OOH on Ru(0001) + 1.9 chd/nm² precoverage, 1.59 nm² cell, chd: 1,3-cyclohexadiene | RPBE//rev-vdW-DF2 (remark: the same calculation in rev-vdW-DF2 missed its lab check on clean surfaces; an adsorbed state may be short-lived; a bond is so stretched that an adsorbate may be little more than its pieces; includes a transfer of charge that depends on the cell, and is probably overstated; the clean surface was searched harder than the layer; the clean surface's cell may differ in width) | change in adsorption energy relative to the clean surface (positive = weaker binding): 0.16 eV